Computed values

| Compound | System | Functional | Interatomic distance R(Si-F) for the bond cleaved during the reaction [angstrom] | MBO(Si–F) for the bond broken during the reaction | Interatomic distance R(Al-Cl) for the bond cleaved during the reaction [angstrom] | MBO(Al–Cl) for the bond broken during the reaction | Si–Cl distance (bond formed in the reaction) [angstrom] | Mayer bond index of the Si-Cl bond that the reaction creates |
|---|---|---|---|---|---|---|---|---|
| TS for the homogeneous vapor-phase exchange of ligands that converts SiF$_{4}$ and Al(CH$_{3}$)$_{2}$Cl into SiClF$_{3}$ and Al(CH$_{3}$)$_{2}$F | singlet pathway, elementary step 2 of 2 | ωB97X-D3(BJ) | 2.37 | 0.19 | 2.55 | 0.30 | 2.07 | 1.03 |